Simulation summary

Q: What does DFT-r2SCAN give for an O atom (bonded to 1 In, 1 Ga and 1 Zn; 3.08 Å from the defect) at an O vacancy holding one H (charge +1; as H on metal; the missing O was bonded to 1 In, 1 Ga and 2 Zn; nearest metals Ga at 1.9 Å, In at 2.2 Å, Zn at 2.3 Å, Zn at 2.5 Å and Zn at 3.6 Å) in amorphous InGaZnO4 generated with a cooling rate of 270 K/ps (remark: not checked against measurements; a learned potential made the glass; includes a lasting rearrangement of the glass; without the cell's charged background, about 0.2 eV higher per unit of positive charge; with the core hole its sign may differ)?
A: The O 1s binding energy shift without final-state effects, relative to the O average in the defect-free film is -0.31 eV and the O 1s binding energy shift in the initial-state approximation, relative to the same atom without the defect is 0.09 eV.